Relaxed structures from a DFT study of Rh(acac)(cod) adsorbed on Rh(111) precovered with 11.4 Al per nm²

They can include metastable forms and reference structures, such as a clean host or a free molecule. Learned potentials proposed many of the starting structures, and made any amorphous part.

A slab (Al18C13H19O2Rh101), relaxed in rev-vdW-DF2 with the first 50 atoms held:
153
Lattice="13.4753 0 0 -6.7377 11.67 0 0 0 27.5" pbc="T T F"
Rh 0 1.556 6
Rh 2.695 1.556 6
Rh 5.39 1.556 6
Rh 8.085 1.556 6
Rh 10.78 1.556 6
Rh -1.347 3.89 6
Rh 1.348 3.89 6
Rh 4.043 3.89 6
Rh 6.738 3.89 6
Rh 9.433 3.89 6
Rh -2.695 6.224 6
Rh 0 6.224 6
Rh 2.695 6.224 6
Rh 5.39 6.224 6
Rh 8.085 6.224 6
Rh -4.043 8.558 6
Rh -1.347 8.558 6
Rh 1.348 8.558 6
Rh 4.043 8.558 6
Rh 6.738 8.558 6
Rh -5.39 10.892 6
Rh -2.695 10.892 6
Rh 0 10.892 6
Rh 2.695 10.892 6
Rh 5.39 10.892 6
Rh 1.348 0.778 8.2
Rh 4.043 0.778 8.2
Rh 6.738 0.778 8.2
Rh 9.433 0.778 8.2
Rh 12.128 0.778 8.2
Rh 0 3.112 8.2
Rh 2.695 3.112 8.2
Rh 5.39 3.112 8.2
Rh 8.085 3.112 8.2
Rh 10.78 3.112 8.2
Rh -1.347 5.446 8.2
Rh 1.348 5.446 8.2
Rh 4.043 5.446 8.2
Rh 6.738 5.446 8.2
Rh 9.433 5.446 8.2
Rh -2.695 7.78 8.2
Rh 0 7.78 8.2
Rh 2.695 7.78 8.2
Rh 5.39 7.78 8.2
Rh 8.085 7.78 8.2
Rh -4.043 10.114 8.2
Rh -1.347 10.114 8.2
Rh 1.348 10.114 8.2
Rh 4.043 10.114 8.2
Rh 6.738 10.114 8.2
Rh 6.74 7.005 10.344
Rh 5.391 9.347 10.349
Rh -0.002 0.007 10.403
Rh 5.39 0.001 10.381
Rh 8.089 0 10.364
Rh 10.795 0.007 10.372
Rh -1.346 2.331 10.402
Rh 1.339 2.338 10.393
Rh 4.037 2.325 10.358
Rh 6.73 2.328 10.38
Rh 9.437 2.332 10.374
Rh 0.007 4.652 10.367
Rh 2.688 4.663 10.364
Rh 5.388 4.662 10.356
Rh 8.084 4.668 10.361
Rh 10.772 4.67 10.353
Rh -4.037 6.999 10.364
Rh -1.345 7.005 10.364
Rh 1.333 7.004 10.354
Rh 4.049 6.999 10.36
Rh -5.384 9.348 10.353
Rh -2.692 9.345 10.37
Rh 0.006 9.336 10.374
Rh 2.686 9.344 10.351
Rh -4.046 11.665 10.361
Rh 2.703 6.215 12.55
Rh 6.705 8.54 12.53
Rh 4.06 8.557 12.55
Rh 2.658 1.54 12.564
Rh 8.084 1.578 12.589
Rh -1.375 3.904 12.57
Rh 4.037 3.931 12.559
Rh 6.718 3.908 12.602
Rh 9.421 3.902 12.606
Rh -2.703 6.209 12.599
Rh 0.006 6.187 12.605
Rh 5.389 6.227 12.636
Rh 8.059 6.233 12.593
Rh 1.38 8.539 12.646
Rh -4.059 8.557 12.608
Rh -1.344 8.565 12.622
Rh -2.715 10.912 12.608
Rh 0.02 10.9 12.628
Rh 2.731 10.899 12.595
Rh 5.387 10.872 12.606
Rh 5.357 1.58 12.7
Rh 10.742 1.57 12.691
Rh 1.355 3.899 12.658
Rh -5.392 10.906 12.656
Rh 0.01 1.573 12.808
Al 3.764 2.551 14.497
Al -1.327 6.894 14.545
Al 7.855 9.323 14.5
Al 8.341 0.134 14.581
Al 11.962 0.615 14.552
Al 6.768 2.388 14.622
Al 10.663 3.241 14.596
Al -0.073 3.465 14.599
Al 8.016 4.713 14.559
Al 3.978 5.415 14.567
Al 1.441 6.728 14.581
Al 9.406 6.956 14.587
Al 5.406 7.875 14.561
Al 0.104 9.31 14.619
Al -2.774 9.401 14.607
Al 2.964 9.371 14.575
Al -1.351 11.66 14.609
Al 1.456 0.67 14.699
O 2.721 1.753 15.8
O 12.456 0.737 16.267
H -2.347 5.431 16.3
C 0.43 0.426 16.521
Rh -1.411 2.846 16.64
H 6.626 9.987 16.733
C 2.216 2.057 17.048
H 8.628 3.144 17.221
C -2.263 4.765 17.173
H -0.162 5.197 17.187
C 7.158 10.781 17.288
C 1.041 1.483 17.394
H 3.085 3.986 17.364
H 9.192 5.369 17.523
H -5.292 10.431 17.487
H 10.008 1.235 17.566
C -0.96 4.64 17.698
C 3.032 2.998 17.857
C 10.329 2.17 18.039
H 4.068 2.632 17.952
C 9.93 4.694 17.991
C 9.315 3.283 18.073
H 6.637 10.898 18.258
H 0.689 1.627 18.421
H 12.02 1.186 18.836
C 11.489 2.141 18.787
H 2.605 3.123 18.86
H 8.688 3.195 18.982
H 10.12 5.103 18.996
C -0.637 4.286 19.13
H 0.405 3.929 19.163
H -0.654 5.208 19.745
C -1.562 3.216 19.762
H 11.025 3.695 20.199
H -1.026 2.746 20.601

A slab (Al18C13H19O2Rh101), relaxed in rev-vdW-DF2 with the first 50 atoms held:
153
Lattice="13.4753 0 0 -6.7377 11.67 0 0 0 27.5" pbc="T T F"
Rh 0 1.556 6
Rh 2.695 1.556 6
Rh 5.39 1.556 6
Rh 8.085 1.556 6
Rh 10.78 1.556 6
Rh -1.347 3.89 6
Rh 1.348 3.89 6
Rh 4.043 3.89 6
Rh 6.738 3.89 6
Rh 9.433 3.89 6
Rh -2.695 6.224 6
Rh 0 6.224 6
Rh 2.695 6.224 6
Rh 5.39 6.224 6
Rh 8.085 6.224 6
Rh -4.043 8.558 6
Rh -1.347 8.558 6
Rh 1.348 8.558 6
Rh 4.043 8.558 6
Rh 6.738 8.558 6
Rh -5.39 10.892 6
Rh -2.695 10.892 6
Rh 0 10.892 6
Rh 2.695 10.892 6
Rh 5.39 10.892 6
Rh 1.348 0.778 8.2
Rh 4.043 0.778 8.2
Rh 6.738 0.778 8.2
Rh 9.433 0.778 8.2
Rh 12.128 0.778 8.2
Rh 0 3.112 8.2
Rh 2.695 3.112 8.2
Rh 5.39 3.112 8.2
Rh 8.085 3.112 8.2
Rh 10.78 3.112 8.2
Rh -1.347 5.446 8.2
Rh 1.348 5.446 8.2
Rh 4.043 5.446 8.2
Rh 6.738 5.446 8.2
Rh 9.433 5.446 8.2
Rh -2.695 7.78 8.2
Rh 0 7.78 8.2
Rh 2.695 7.78 8.2
Rh 5.39 7.78 8.2
Rh 8.085 7.78 8.2
Rh -4.043 10.114 8.2
Rh -1.347 10.114 8.2
Rh 1.348 10.114 8.2
Rh 4.043 10.114 8.2
Rh 6.738 10.114 8.2
Rh 2.696 0 10.35
Rh 4.049 2.342 10.35
Rh 4.053 7.012 10.344
Rh 6.74 6.999 10.349
Rh 5.403 0.001 10.363
Rh 10.779 0 10.356
Rh 6.742 2.326 10.391
Rh 9.422 2.328 10.359
Rh 12.119 2.344 10.395
Rh 1.35 2.351 10.372
Rh -2.703 4.681 10.367
Rh 0.005 4.675 10.388
Rh 2.692 4.678 10.361
Rh 5.394 4.653 10.351
Rh 8.081 4.666 10.352
Rh -1.346 7 10.387
Rh 1.344 6.996 10.368
Rh 9.435 6.989 10.361
Rh -5.388 9.337 10.358
Rh -2.679 9.325 10.353
Rh -0.002 9.327 10.388
Rh 2.684 9.35 10.368
Rh 5.395 9.332 10.371
Rh 1.341 11.663 10.391
Rh 6.731 11.668 10.379
Rh 9.426 3.878 12.547
Rh 2.728 6.24 12.518
Rh 5.392 6.24 12.548
Rh -4.061 8.574 12.542
Rh -2.718 10.882 12.531
Rh 0.002 1.575 12.642
Rh 2.678 1.56 12.553
Rh 5.35 1.57 12.635
Rh 10.75 1.553 12.629
Rh -1.376 3.908 12.612
Rh 4.02 3.919 12.591
Rh 8.058 6.226 12.592
Rh 1.388 8.529 12.591
Rh 4.067 8.555 12.597
Rh 6.733 8.551 12.621
Rh 2.719 10.907 12.637
Rh 5.383 10.9 12.603
Rh 8.093 1.549 12.661
Rh 1.356 3.906 12.704
Rh 6.73 3.905 12.664
Rh -2.737 6.211 12.678
Rh -0.005 6.221 12.676
Rh -1.401 8.521 12.658
Rh -5.387 10.893 12.666
Rh -0.024 10.894 12.678
Al 1.548 5.696 14.495
Al 9.23 7.196 14.539
Al 0.026 9.186 14.473
Al 12.016 0.728 14.58
Al 1.476 0.861 14.619
Al 6.725 2.331 14.622
Al 3.746 2.494 14.582
Al -0.058 3.242 14.609
Al 10.641 3.199 14.57
Al 8.241 4.686 14.584
Al 5.237 4.845 14.577
Al -1.377 6.715 14.647
Al 5.32 7.646 14.575
Al 2.836 9.248 14.562
Al -3.836 9.991 14.567
Al 6.685 10.039 14.618
Al -1.575 11.645 14.577
Al 1.444 11.644 14.651
O -0.004 8.562 16.116
O 1.872 6.114 16.152
H 10.013 0.555 16.302
C -0.834 7.414 16.582
Rh 1.579 10.011 16.586
H 4.333 10.187 16.74
H -2.563 8.741 16.774
C 2.828 11.664 17.143
C 1.147 5.938 17.276
C -2.022 7.979 17.354
C 3.491 10.431 17.404
C -0.075 6.493 17.469
H -2.734 7.176 17.603
H 6.84 1.217 17.816
H 9.027 1.96 17.795
H 2.053 4.093 17.877
H -0.676 10.675 18.037
C 8.953 0.93 18.182
C 1.839 5.09 18.299
H -1.686 8.443 18.3
H -0.562 6.249 18.419
C 0.337 10.867 18.407
C 7.472 0.646 18.515
H 3.736 8.652 18.532
H 2.812 5.537 18.561
C 3.587 9.726 18.734
H 0.607 8.803 18.832
C 1.06 9.8 18.883
H 9.574 0.906 19.092
H 1.239 4.974 19.21
H 4.504 10.063 19.259
H 7.237 1.032 19.525
C 2.356 9.909 19.646
H 2.408 10.872 20.172
H 2.378 9.129 20.424

A slab (Al18C13H19O2Rh101), relaxed in rev-vdW-DF2 with the first 50 atoms held:
153
Lattice="13.4753 0 0 -6.7377 11.67 0 0 0 27.5" pbc="T T F"
Rh 0 1.556 6
Rh 2.695 1.556 6
Rh 5.39 1.556 6
Rh 8.085 1.556 6
Rh 10.78 1.556 6
Rh -1.347 3.89 6
Rh 1.348 3.89 6
Rh 4.043 3.89 6
Rh 6.738 3.89 6
Rh 9.433 3.89 6
Rh -2.695 6.224 6
Rh 0 6.224 6
Rh 2.695 6.224 6
Rh 5.39 6.224 6
Rh 8.085 6.224 6
Rh -4.043 8.558 6
Rh -1.347 8.558 6
Rh 1.348 8.558 6
Rh 4.043 8.558 6
Rh 6.738 8.558 6
Rh -5.39 10.892 6
Rh -2.695 10.892 6
Rh 0 10.892 6
Rh 2.695 10.892 6
Rh 5.39 10.892 6
Rh 1.348 0.778 8.2
Rh 4.043 0.778 8.2
Rh 6.738 0.778 8.2
Rh 9.433 0.778 8.2
Rh 12.128 0.778 8.2
Rh 0 3.112 8.2
Rh 2.695 3.112 8.2
Rh 5.39 3.112 8.2
Rh 8.085 3.112 8.2
Rh 10.78 3.112 8.2
Rh -1.347 5.446 8.2
Rh 1.348 5.446 8.2
Rh 4.043 5.446 8.2
Rh 6.738 5.446 8.2
Rh 9.433 5.446 8.2
Rh -2.695 7.78 8.2
Rh 0 7.78 8.2
Rh 2.695 7.78 8.2
Rh 5.39 7.78 8.2
Rh 8.085 7.78 8.2
Rh -4.043 10.114 8.2
Rh -1.347 10.114 8.2
Rh 1.348 10.114 8.2
Rh 4.043 10.114 8.2
Rh 6.738 10.114 8.2
Rh 6.732 2.34 10.346
Rh 5.39 4.658 10.339
Rh -2.694 9.333 10.349
Rh 2.692 9.332 10.344
Rh 1.347 11.662 10.35
Rh 0 0.01 10.413
Rh 2.688 0.009 10.376
Rh 10.79 0.012 10.377
Rh 1.339 2.337 10.406
Rh 4.042 2.324 10.351
Rh 9.437 2.33 10.369
Rh 12.128 2.329 10.388
Rh -2.696 4.667 10.37
Rh 0.005 4.662 10.367
Rh 2.684 4.662 10.35
Rh 8.089 4.671 10.367
Rh -1.343 7.002 10.378
Rh 1.333 7.002 10.362
Rh 4.048 7.003 10.366
Rh 6.732 7.01 10.357
Rh 9.44 6.983 10.363
Rh -5.392 9.348 10.381
Rh 0.004 9.336 10.371
Rh 5.401 9.336 10.373
Rh -1.343 11.669 10.352
Rh 8.083 1.554 12.534
Rh 4.037 3.92 12.526
Rh -4.049 8.563 12.544
Rh -2.704 10.893 12.547
Rh 2.698 1.579 12.619
Rh 5.396 1.56 12.63
Rh -1.335 3.884 12.557
Rh 1.347 3.914 12.639
Rh 6.711 3.897 12.607
Rh 9.385 3.874 12.588
Rh -0.002 6.199 12.641
Rh 2.7 6.216 12.554
Rh 5.386 6.212 12.599
Rh 8.052 6.25 12.585
Rh -1.355 8.584 12.598
Rh 1.36 8.557 12.646
Rh 4.056 8.564 12.577
Rh -0.004 10.909 12.623
Rh 2.698 10.903 12.562
Rh 5.393 10.89 12.611
Rh 10.743 1.567 12.702
Rh -2.707 6.231 12.692
Rh 6.73 8.559 12.668
Rh -0.027 1.592 12.825
Rh -5.375 10.886 12.772
Al 4.008 2.522 14.511
Al 10.718 4.45 14.48
Al 2.857 9.432 14.528
Al 9.146 0.673 14.566
Al 1.538 0.871 14.616
Al 6.883 2.3 14.582
Al 7.943 4.779 14.565
Al 3.935 5.336 14.554
Al 1.451 6.8 14.574
Al -1.343 7.089 14.58
Al 9.257 7.163 14.587
Al 5.333 7.667 14.56
Al 0.031 9.406 14.607
Al -3.736 9.907 14.58
Al -1.499 11.625 14.592
Al 11.941 0.654 14.655
Al 0.005 3.413 14.674
Al 6.678 10.062 14.689
O -1.595 3.94 15.794
O 1.231 1.296 16.328
C 0.721 2.698 16.513
H 4.442 9.568 16.48
H 2.754 3.492 16.682
Rh 6.359 11.546 16.743
C -1.614 3.331 17.029
H 9.76 3.011 17.259
C 1.811 3.459 17.252
H 7.678 8.377 17.257
C 5.042 9.924 17.331
C -0.502 2.648 17.383
H 1.498 4.501 17.431
H 3.736 11.615 17.396
H 5.455 7.847 17.626
H -4.724 10.467 17.581
C 10.599 3.49 17.797
H 10.341 4.556 17.908
C 4.598 11.141 17.884
C 5.728 8.806 18.101
C 7.267 8.913 18.13
C -5.687 10.327 18.086
H 2.027 2.986 18.229
H -0.431 2.257 18.403
H 10.684 3.038 18.793
H 1.185 0.61 18.89
C -6.158 11.37 18.86
H 7.667 8.392 19.021
H 5.316 8.763 19.122
C 4.816 11.573 19.314
H 11.389 0.99 19.375
H 4.028 11.118 19.947
C 6.213 11.237 19.885
H 6.216 10.221 20.305
H 13.159 0.246 20.726

A slab (Al18C13H19O2Rh101), relaxed in rev-vdW-DF2 with the first 50 atoms held:
153
Lattice="13.4753 0 0 -6.7377 11.67 0 0 0 27.5" pbc="T T F"
Rh 0 1.556 6
Rh 2.695 1.556 6
Rh 5.39 1.556 6
Rh 8.085 1.556 6
Rh 10.78 1.556 6
Rh -1.347 3.89 6
Rh 1.348 3.89 6
Rh 4.043 3.89 6
Rh 6.738 3.89 6
Rh 9.433 3.89 6
Rh -2.695 6.224 6
Rh 0 6.224 6
Rh 2.695 6.224 6
Rh 5.39 6.224 6
Rh 8.085 6.224 6
Rh -4.043 8.558 6
Rh -1.347 8.558 6
Rh 1.348 8.558 6
Rh 4.043 8.558 6
Rh 6.738 8.558 6
Rh -5.39 10.892 6
Rh -2.695 10.892 6
Rh 0 10.892 6
Rh 2.695 10.892 6
Rh 5.39 10.892 6
Rh 1.348 0.778 8.2
Rh 4.043 0.778 8.2
Rh 6.738 0.778 8.2
Rh 9.433 0.778 8.2
Rh 12.128 0.778 8.2
Rh 0 3.112 8.2
Rh 2.695 3.112 8.2
Rh 5.39 3.112 8.2
Rh 8.085 3.112 8.2
Rh 10.78 3.112 8.2
Rh -1.347 5.446 8.2
Rh 1.348 5.446 8.2
Rh 4.043 5.446 8.2
Rh 6.738 5.446 8.2
Rh 9.433 5.446 8.2
Rh -2.695 7.78 8.2
Rh 0 7.78 8.2
Rh 2.695 7.78 8.2
Rh 5.39 7.78 8.2
Rh 8.085 7.78 8.2
Rh -4.043 10.114 8.2
Rh -1.347 10.114 8.2
Rh 1.348 10.114 8.2
Rh 4.043 10.114 8.2
Rh 6.738 10.114 8.2
Rh 9.425 2.338 10.328
Rh 2.694 9.327 10.339
Rh 1.339 11.663 10.341
Rh 4.043 11.666 10.339
Rh 0.001 -0.001 10.373
Rh 2.699 0.007 10.355
Rh 5.398 0.016 10.38
Rh -1.352 2.343 10.376
Rh 1.359 2.327 10.355
Rh 6.718 2.346 10.39
Rh 4.054 2.357 10.402
Rh -2.694 4.674 10.354
Rh -0.001 4.676 10.359
Rh 2.709 4.674 10.377
Rh 5.391 4.656 10.39
Rh 8.067 4.674 10.374
Rh -1.339 6.997 10.388
Rh 1.349 6.993 10.389
Rh 4.049 6.987 10.364
Rh 6.733 6.996 10.372
Rh 9.431 6.993 10.369
Rh -2.688 9.332 10.354
Rh 0.001 9.332 10.372
Rh 5.395 9.327 10.367
Rh 8.079 9.34 10.377
Rh 8.101 1.532 12.506
Rh 1.307 3.87 12.514
Rh 9.438 3.884 12.514
Rh -2.708 10.882 12.546
Rh 2.702 10.887 12.545
Rh 2.677 1.549 12.573
Rh 10.737 1.543 12.614
Rh -1.375 3.909 12.627
Rh -2.716 6.222 12.628
Rh 5.395 6.233 12.573
Rh 8.073 6.249 12.64
Rh 2.694 6.265 12.604
Rh 1.366 8.546 12.601
Rh -4.048 8.58 12.557
Rh -1.348 8.559 12.622
Rh 4.038 8.557 12.581
Rh 0.008 10.885 12.622
Rh 5.389 10.896 12.57
Rh -0.026 1.564 12.656
Rh 0.036 6.197 12.665
Rh 6.737 8.564 12.658
Rh -5.382 10.907 12.687
Rh 5.362 1.553 12.795
Rh 4.007 3.934 12.792
Rh 6.745 3.908 12.789
Al 2.253 4.868 14.523
Al 5.273 7.777 14.526
Al 2.815 9.381 14.534
Al 9.164 0.55 14.584
Al 11.988 0.699 14.586
Al 7.001 2.153 14.554
Al 10.652 3.21 14.557
Al -0.036 3.324 14.594
Al 8.37 4.699 14.576
Al -1.334 6.89 14.55
Al -4.102 7.208 14.58
Al 0.083 9.225 14.596
Al -3.841 10.011 14.589
Al 6.709 10.105 14.63
Al -1.435 11.454 14.589
Al 1.404 0.996 14.656
Al 3.765 2.346 14.651
Al 5.395 4.839 14.732
O 5.309 6.493 15.824
O 3.964 2.838 16.36
Rh 1.653 3.259 16.351
H -0.708 4.838 16.363
C 5.006 3.875 16.562
H 6.498 2.276 16.866
C -0.131 4.231 17.087
C 4.706 6.274 17.059
H 12.29 1.329 17.233
H 1.233 5.895 17.163
H 3.669 8.138 17.291
H 1.075 0.615 17.418
C 6.109 3.187 17.366
C 4.494 4.994 17.404
H 6.964 3.859 17.539
H 11.411 3.427 17.572
C 1.016 4.914 17.604
C 4.382 7.497 17.84
C 0.824 1.585 17.859
C -0.643 1.871 18.029
C -1.033 3.36 17.962
H 5.288 8.103 18.013
H 5.713 2.85 18.343
H 2.849 1.922 18.384
H 4.071 4.766 18.386
C 1.829 2.307 18.47
H 3.942 7.231 18.81
H 12.473 1.428 18.979
H -1.066 3.801 18.972
C 1.433 4.794 19.049
H 2.385 5.324 19.183
C 1.569 3.338 19.552
H 0.704 5.34 19.682
H 0.661 3.049 20.103
H 2.394 3.286 20.279

A slab (Al18C13H19O2Rh101), relaxed in rev-vdW-DF2 with the first 50 atoms held:
153
Lattice="13.4753 0 0 -6.7377 11.67 0 0 0 27.5" pbc="T T F"
Rh 0 1.556 6
Rh 2.695 1.556 6
Rh 5.39 1.556 6
Rh 8.085 1.556 6
Rh 10.78 1.556 6
Rh -1.347 3.89 6
Rh 1.348 3.89 6
Rh 4.043 3.89 6
Rh 6.738 3.89 6
Rh 9.433 3.89 6
Rh -2.695 6.224 6
Rh 0 6.224 6
Rh 2.695 6.224 6
Rh 5.39 6.224 6
Rh 8.085 6.224 6
Rh -4.043 8.558 6
Rh -1.347 8.558 6
Rh 1.348 8.558 6
Rh 4.043 8.558 6
Rh 6.738 8.558 6
Rh -5.39 10.892 6
Rh -2.695 10.892 6
Rh 0 10.892 6
Rh 2.695 10.892 6
Rh 5.39 10.892 6
Rh 1.348 0.778 8.2
Rh 4.043 0.778 8.2
Rh 6.738 0.778 8.2
Rh 9.433 0.778 8.2
Rh 12.128 0.778 8.2
Rh 0 3.112 8.2
Rh 2.695 3.112 8.2
Rh 5.39 3.112 8.2
Rh 8.085 3.112 8.2
Rh 10.78 3.112 8.2
Rh -1.347 5.446 8.2
Rh 1.348 5.446 8.2
Rh 4.043 5.446 8.2
Rh 6.738 5.446 8.2
Rh 9.433 5.446 8.2
Rh -2.695 7.78 8.2
Rh 0 7.78 8.2
Rh 2.695 7.78 8.2
Rh 5.39 7.78 8.2
Rh 8.085 7.78 8.2
Rh -4.043 10.114 8.2
Rh -1.347 10.114 8.2
Rh 1.348 10.114 8.2
Rh 4.043 10.114 8.2
Rh 6.738 10.114 8.2
Rh 2.699 0.009 10.348
Rh -5.392 9.338 10.347
Rh -2.682 9.329 10.343
Rh 2.687 9.34 10.348
Rh 5.403 0.004 10.366
Rh 8.088 0.006 10.372
Rh 1.353 2.342 10.359
Rh 4.06 2.329 10.358
Rh 6.727 2.343 10.382
Rh 9.424 2.337 10.367
Rh 12.121 2.34 10.383
Rh 0.002 4.655 10.384
Rh 2.696 4.671 10.382
Rh 5.391 4.661 10.38
Rh 8.065 4.671 10.37
Rh 10.768 4.67 10.356
Rh -1.36 7.008 10.354
Rh 1.354 6.995 10.364
Rh 4.052 6.993 10.379
Rh 6.74 6.99 10.385
Rh 9.43 6.99 10.36
Rh 0.005 9.336 10.379
Rh 5.398 9.326 10.359
Rh 4.041 11.667 10.363
Rh 6.735 11.668 10.37
Rh 2.679 1.556 12.548
Rh -0.003 6.22 12.546
Rh -4.045 8.587 12.522
Rh -2.704 10.878 12.525
Rh 0.009 1.574 12.628
Rh 8.074 1.569 12.572
Rh -1.394 3.894 12.64
Rh 4.034 3.89 12.571
Rh 9.426 3.916 12.554
Rh -2.699 6.221 12.617
Rh 1.378 8.538 12.605
Rh -1.346 8.553 12.635
Rh 4.052 8.562 12.553
Rh 6.734 8.564 12.608
Rh 0.022 10.877 12.631
Rh 2.708 10.892 12.622
Rh 5.401 10.889 12.585
Rh 5.403 1.528 12.739
Rh 10.76 1.539 12.66
Rh 1.335 3.903 12.674
Rh 6.718 3.885 12.684
Rh 2.703 6.219 12.66
Rh 5.405 6.232 12.675
Rh 8.079 6.262 12.663
Rh -5.373 10.891 12.652
Al 3.886 2.375 14.512
Al 8.1 4.721 14.541
Al -4.037 7.222 14.53
Al 9.113 0.628 14.605
Al 12.116 0.693 14.572
Al 1.513 0.867 14.614
Al 10.495 3.128 14.611
Al -0.096 3.241 14.628
Al 4.125 5.3 14.579
Al 1.25 5.695 14.578
Al -1.302 6.846 14.566
Al 5.32 7.832 14.572
Al 0.096 9.238 14.595
Al 2.846 9.312 14.553
Al -3.804 9.979 14.573
Al 6.776 10.064 14.63
Al -1.449 11.448 14.558
Al 6.648 2.42 14.749
O 5.07 2.969 15.828
Rh 8.675 2.323 16.288
O 7.672 4.64 16.261
C 4.553 4.275 16.352
H 2.571 3.374 16.646
H 0.77 11.474 16.799
H 11.44 2.217 17.06
C 5.496 5.106 17.141
C 6.834 5.303 17.104
C 3.343 3.923 17.214
H 4.257 11.564 17.246
H 6.214 1.685 17.431
H 8.083 7.019 17.414
C 7.998 0.514 17.477
C 10.559 1.928 17.645
H 2.865 4.834 17.604
C 7.225 1.62 17.849
H 10.072 3.971 17.936
H 4.973 5.731 17.871
C 7.545 6.26 18.012
C 10.521 0.481 18.054
H 3.651 3.29 18.066
H 2.4 10.497 18.129
C 9.796 2.942 18.196
C 2.373 11.582 18.32
H 8.308 5.734 18.609
H 6.852 6.773 18.69
H 11.163 0.327 18.943
H 6.902 3.427 18.903
C 7.433 2.475 19.071
H 8.847 0.029 19.383
C 8.909 2.763 19.411
H 6.934 2.005 19.942
H 9.319 1.959 20.041
H 8.958 3.679 20.02
